Simulation summary

Ce2Ru2Al, film with its surfaces parallel to the (010) planes, about 10 Å thick, with La for the outermost Ce | LDA | work function: 2.6 eV
tetragonal SiS2 in I-42d, Au substituting for Si, 1 in 8 | PBEsol | net spin magnetization integrated over the cell: 1 Bohr magnetons | largest local magnetic moment (spin contribution): 0.115 Bohr magnetons
orthorhombic AgSbS2 in Pnma | PBEsol (remark: without LO-TO splitting) | highest optical phonon frequency at Γ: 327 cm⁻¹
SrTeO3 in P21/c | r2SCAN+rVV10 | computed width of the largest electronic gap close to EF: 4.202 eV | computed HOMO-LUMO gap: 4.202 eV